Task: estimate the r2SCAN+D4 result for rhombohedral ordered Mg$_{0.5}$Zn$_{0.5}$O (space group R-3m, rhombohedral).
Answer: computed largest E$_g$ near the Fermi energy 3.029 eV and computed energy gap between occupied and unoccupied states 3.029 eV
Experiment gives Mg0.5Zn0.5O (alloy) a band gap of 4.5 eV (film, metastable solid solution).

Q: What does GGA-PBE give for the hexagonal CaCdGeP$_2$ (11-20) surface (space group P6$_3$mc, hexagonal) (slab thickness = 4.0 Å) (remark: doubtful: it includes the strain energy of another functional's geometry)?
A: The surface formation energy is 0.60 J/m².

Q: What does PBE+D3(BJ) give for Sb4Se3Te2S (space group Pm)?
A: The ρ$_{calc}$ is 6.094 g/cm3, the average nearest-neighbour interatomic distance is 2.814 angstrom, the lattice constant a is 7.060 angstrom, the lattice parameter b is 4.083 angstrom, the c-axis length is 9.847 angstrom and the β (conventional cell) is 103.9 deg.

Task: estimate the GGA-PBEsol result for the monoclinic Cu$_3$Al$_2$ (0 0 1) surface (space group C2/m, monoclinic) (slab thickness = 12.7 Å).
Answer: workfunction 4.29 eV

Q: What does PET-MAD-S 1.6 (machine-learned potential) give for a neutral vacant Hf site in a sheet of HfSTe (pure-element reservoirs, 36-atom supercell)?
A: The formation enthalpy is 5.41 eV.

Task: estimate the r²SCAN result for PdNiGe2 (space group Pmn21) (remark: doubtful: it includes the strain energy of another functional's geometry).
Answer: formation energy per atom -0.29 eV atom⁻¹

Task: estimate the r²SCAN result for the (001) surface of MoGeSi (space group Cmcm) (9.3 Å film) (remark: doubtful: it includes the strain energy of another functional's geometry).
Answer: surface formation energy 2.00 J/m²

Task: estimate the GGA-PBEsol result for the hexagonal RhCu (11-20) surface (space group P-6m2, hexagonal) (slab thickness = 4.0 Å) (remark: doubtful: it includes the strain energy of another functional's geometry).
Answer: surface formation energy 2.23 J/m²